ordered Mg0.25Zn0.75Se (space group P-43m, cubic), Al dopant on a Mg site (Al_{Mg}), alloy with an ordered atomic arrangement
functional: DD-RSH-CAM
remark: this method missed its lab check
highest stable charge state: 1 e
q_min (lowest stable charge state): 0.00 e

Si(100)-(2×1):Br with one Br per dimer Si atom, one impact of a neutral 5 eV F atom, normal incidence, aimed 0.1 Å from the highest Si atom, on a line passing 0.77 Å from an Br 2.1 Å above the top and 0.10 Å from an Si at the top, slab at 0 K, depths below the host's highest atom, negative above it
functional: r²SCAN molecular dynamics
remark: one trajectory, not a mean
E_kin,slab(t = 160.3 fs): 0.87 eV
E_kin,slab(t = 538.3 fs): 1.57 eV